crystal  space group  method  remark  hole effective mass (harmonic mean over directions) [m_e]
CsVCl₆  #216  DFT-r2SCAN  doubtful  2.357